Calculated properties

Sn$_6$AuPd$_3$ [R$\bar{3}$m] was studied in HSE06, where its D(E) averaged from about 0.2 eV below to about 0.2 eV above E$_F$ equals 0.292 states/eV per atom.
Pt$_3$Ir(1 0 0) surface [P4/nmm] (6.9 Å film) was studied in HSE06, where its D(E) averaged from about 0.2 eV below to about 0.2 eV above E$_F$ equals 0.984 states/eV per atom.
Within PBEsol, the (100) surface of W3MoC4 [Imm2] (7.2 Å film) (remark: doubtful) is found to have a D(E) averaged from about 0.2 eV below to about 0.2 eV above E$_F$ of 0.376 states/eV per atom.
Within HSE06, Ti$_3$ZrN$_2$(0 1 0) surface [Amm2] (10.4 Å film) is found to have a D(E) averaged from about 0.2 eV below to about 0.2 eV above E$_F$ of 0.390 states/eV per atom.
Within HSE12s, the (010) surface of Fe5Sn [C2/m] (8.2 Å film) is found to have a D(E) averaged from about 0.2 eV below to about 0.2 eV above E$_F$ of 0.290 states/eV per atom, a spin polarization near E$_F$ of -21.13 % and a largest on-site spin moment of 3.368 μ_B.
The (110) surface of Nb3Ag2 [I4/mmm] (9.5 Å film) was studied in WC, where its D(E) averaged from about 0.2 eV below to about 0.2 eV above E$_F$ equals 0.700 states/eV per atom.
Within PBEsol, a (001)-cut slab of Ni$_2$Co (about 10 Å thick, with Ru for the outermost Ni) is found to have a D(E) averaged from about 0.2 eV below to about 0.2 eV above E$_F$ of 1.313 states/eV per atom, a spin polarization near E$_F$ of -51.22 % and a largest on-site spin moment of 1.756 μ_B.
Within HISS, GaCoMnNb(1 1 0) surface [F$\bar{4}$3m] (6.2 Å film) is found to have a D(E) averaged from about 0.2 eV below to about 0.2 eV above E$_F$ of 0.323 states/eV per atom, a spin polarization near E$_F$ of 50.72 % and a largest on-site spin moment of 4.192 μ_B.
Within vdW-DF3-opt1, PdRbF$_6$(11$\bar{2}$0) surface [R$\bar{3}$m] (7.7 Å film) is found to have a D(E) averaged from about 0.2 eV below to about 0.2 eV above E$_F$ of 1.520 states/eV per atom.
A (100)-cut slab of AlZr$_2$Si$_2$ (about 8 Å thick (on the ordered crystal's own axes), with In for the outermost Al) was studied in PBEsol, where its D(E) averaged from about 0.2 eV below to about 0.2 eV above E$_F$ equals 0.617 states/eV per atom.
GaTi$_2$N(11$\bar{2}$0) surface [R3m] (5.9 Å film) was studied in LDA, where its D(E) averaged from about 0.2 eV below to about 0.2 eV above E$_F$ equals 0.731 states/eV per atom.
Within r2SCAN+SOC, ZnAgYLa(1 1 0) surface [F$\bar{4}$3m] (10.3 Å film) is found to have a D(E) averaged from about 0.2 eV below to about 0.2 eV above E$_F$ of 0.820 states/eV per atom.
Within vdW-DF3-opt1, Ni5AlSe2 [I4/mmm] is found to have a D(E) averaged from about 0.2 eV below to about 0.2 eV above E$_F$ of 0.538 states/eV per atom.
Within HSE06, the (111) surface of L12 MnPd3 [Pm-3m] (8.9 Å film) (remark: doubtful) is found to have a D(E) averaged from about 0.2 eV below to about 0.2 eV above E$_F$ of 0.477 states/eV per atom and a spin polarization near E$_F$ of -41.08 %.
Within optB86b-vdW, Ga$_2$Au$_2$ScY(11$\bar{2}$0) surface [P$\bar{3}$m1] (8.8 Å film) is found to have a D(E) averaged from about 0.2 eV below to about 0.2 eV above E$_F$ of 0.629 states/eV per atom.
Within r2SCAN, InCu$_2$(0 0 1) surface [Cmcm] (6.4 Å film) (remark: doubtful) is found to have a D(E) averaged from about 0.2 eV below to about 0.2 eV above E$_F$ of 0.478 states/eV per atom.